CaF2 (Fm-3m), -0.5% biaxial strain in the (001) plane by DFT (PBE) => energy relative to the unstrained cell 0.396 meV/atom, mean in-plane stress, positive in tension -0.878 GPa
ordered In0.5Al0.5P (P-4m2, #115), -3.6% uniaxial strain parallel to [100] by DFT (PBEsol) => lowest optical phonon at the zone centre (negative if imaginary) 92.83 cm⁻¹, mean lattice thermal conductivity at 300 K 33.16 W/(m K), lattice thermal conductivity across the c axis at 300 K 35.53 W/(m K), lattice thermal conductivity along the c axis at 300 K 28.41 W/(m K), mean lattice thermal conductivity at 300 K with a single isotope of each element 33.24 W/(m K)
shandite-type Ni3Sn2S2 (R-3m) by PW91 => density of states within about 0.2 eV of the Fermi level 0.490 states/eV per atom
LuAuGe (P63mc, #186) by r2SCAN meta-GGA (remark: doubtful: it includes the strain energy of another functional's geometry) => formation energy -0.8 eV/atom
TaNbMoC2 (R3m, #160) by DFT (PBEsol) => density of states within about 0.2 eV of the Fermi level 0.510 states/eV per atom, shear modulus (Hill average) 150.8 GPa, Young's modulus (Hill average) 385.7 GPa, elastic constant C11 507.3 GPa, elastic constant C12 146.3 GPa, elastic constant C13 205.8 GPa
zinc blende BeSe (F-43m, #216) by DFT-LDA => elastic constant C44 70.55 GPa, Poisson's ratio (Hill average) 0.225, longitudinal speed of sound in a polycrystal 5.989 km/s, transverse speed of sound in a polycrystal 3.566 km/s, elastic Debye temperature 462.3 K
GaBP2 (R3m), +2% biaxial strain in the (0001) plane by r²SCAN+rVV10 => calculated band gap 0.8 eV
Ti2MoRu (P4/mmm) by DFT-LDA => volume 14 Å³/atom